HSE06 predicts that the Fe_i–Ga_Si complex in Si-I (charge +1, spin 2, about Cs symmetry, nucleus: Si with 3 Si at 2.35 to 2.37 Å, 1 Ga at 2.44 Å and 1 Fe at 2.81 Å, 2.81 Å from the atom with the most spin) (remark: the isotropic part lacks core polarization) has an isotropic ²⁹Si hyperfine coupling a of -9.02 MHz and an axial ²⁹Si hyperfine coupling b (A∥ = a + 2b) of -0.89 MHz. PBEsol on HSE06 geometries gives P on Si's site next to interstitial H in β-Si3N4 (space group P63/m) (charge -1, spin 1/2, about C1 symmetry, nucleus: Si with 4 N at 1.72 to 1.74 Å, 2.59 Å from the atom with the most spin) (remark: this charge is never the stable one; the isotropic part lacks core polarization) an isotropic ²⁹Si hyperfine coupling a of -18.2 MHz and an axial ²⁹Si hyperfine coupling b (A∥ = a + 2b) of -1.91 MHz. r2SCAN on HSE06 geometries predicts that F_C in 4H-SiC (4H polytype, charge 0, spin 1/2, on the quasi-cubic site of C, about Cs symmetry, nucleus: Si with 3 C at 1.83 to 1.85 Å, with the most spin) (remark: the isotropic part lacks core polarization) has an isotropic ²⁹Si hyperfine coupling a of -143 MHz and an axial ²⁹Si hyperfine coupling b (A∥ = a + 2b) of -53.0 MHz. DD-PBE0 on HSE06 geometries predicts that the F_i–B_Si complex in α-quartz SiO2 (space group P3221) (charge -1, spin 1/2, about C1 symmetry, nucleus: Si with 5 O at 1.64 to 1.84 Å, 1.84 Å from the atom with the most spin) (remark: the isotropic part lacks core polarization) has an isotropic ²⁹Si hyperfine coupling a of 68.0 MHz and an axial ²⁹Si hyperfine coupling b (A∥ = a + 2b) of -2.35 MHz. r2SCAN on HSE06 geometries gives the Vac_O–N_O complex in Si2N2O (space group Cmc21) (charge +2, spin 1/2, about Cs symmetry, nucleus: Si with 1 O at 1.62 Å and 3 N at 1.72 to 1.73 Å, 3.22 Å from the atom with the most spin, mean of 2 alike) (remark: the isotropic part lacks core polarization) an isotropic ²⁹Si hyperfine coupling a of 2.33 MHz and an axial ²⁹Si hyperfine coupling b (A∥ = a + 2b) of -0.34 MHz.